Calculated properties

| Compound | System | Method | Electron affinity [eV] |
|---|---|---|---|
| hessite (Ag2Te) | (0 1 0) surface plane, 4.4 Å film | r2SCAN | 3.84 |